With SevenNet-0 (machine-learned potential), we obtain for Sr$_{3}$As$_{2}$O$_{8}$ [R$\bar{3}$m, rhombohedral] a formation energy from the elements of -2.31 eV/atom. When Sr3As2O8 (R-3m) is measured, the formation enthalpy is -800.7 kcal/mol, or -2.671 eV/atom (single crystal, 298 K). Calculations on Sr$_{2}$ZnPAs [Cmc2$_{1}$, orthorhombic] with DFT (PBEsol) yield a formation energy from the elements of -0.96 eV/atom. With r2SCAN meta-GGA, we obtain for In$_{4}$BNP$_{4}$ [R3m, rhombohedral] a formation energy from the elements of -0.02 eV/atom. With PET-OMat-S+D3(BJ) (machine-learned potential), we obtain for CsKLaBiSe$_{4}$ [P2/m, monoclinic] a formation energy from the elements of -1.30 eV/atom. Calculations on Ta$_{2}$Re$_{7}$ [P$\bar{3}$m1, trigonal] with HSE06 hybrid DFT (remark: doubtful: it includes the strain energy of another functional's geometry) yield a formation energy from the elements of -0.06 eV/atom. Calculations on CsGeO$_{6}$Br [P312, trigonal] with AM05 yield a formation energy from the elements of -0.64 eV/atom. Calculations on Ni$_{5}$MgAs [P4/mmm, tetragonal] with PET-OMat-S (machine-learned potential) yield a formation energy from the elements of -0.15 eV/atom. With DFT-LDA, we obtain for Zr$_{3}$Pt$_{4}$As$_{4}$ [I$\bar{4}$2m, tetragonal] a formation energy from the elements of -0.78 eV/atom. With WC, we obtain for FeRu$_{2}$ [I4/mmm, tetragonal] a formation energy from the elements of 0.10 eV/atom. Calculations on LiGe$_{2}$As$_{3}$ [Imm2, orthorhombic] with PET-OMat-S (machine-learned potential) yield a formation energy from the elements of -0.15 eV/atom. With SG4, we obtain for MgCdHg$_{4}$Zn$_{2}$Te$_{8}$ [Cm, monoclinic] (remark: doubtful: it includes the strain energy of another functional's geometry) a formation energy from the elements of -0.25 eV/atom. With BLYP, we obtain for MgAg$_{2}$GeSe$_{4}$ [Ama2, orthorhombic] (remark: doubtful: it includes the strain energy of another functional's geometry) a formation energy from the elements of -0.50 eV/atom.